Formula & Space group & System & Functional & Remark & Result \\
\hline
Zr4In2AlGa & Cmmm & -2% biaxial strain in the (001) plane & r2SCAN-L & doubtful: the average over energy may be far from the value at the Fermi level itself, and can even change the other way & electronic DOS in a window of about ±0.4 eV centered on the Fermi energy 0.649 states/eV per atom \\
La3TiAl2O9 & P-3m1 & at 12 GPa & DFT (r2SCAN) & - & electronic DOS in a window of about ±0.4 eV centered on the Fermi energy 0.234 states/eV per atom; spin polarization near E$_F$ 78.73 %; largest on-site spin moment 0.683 μB \\
Bi2Ir2O7 & Fd-3m & -1.5% biaxial strain in the (111) plane & r2SCAN-L & - & electronic DOS in a window of about ±0.4 eV centered on the Fermi energy 0.349 states/eV per atom; strain energy 6.362 meV/atom; average in-plane stress (tensile positive) -5.041 GPa \\
Sc3Ge4 & Cmcm & - & optB88-vdW & - & electronic DOS in a window of about ±0.4 eV centered on the Fermi energy 0.368 states/eV per atom \\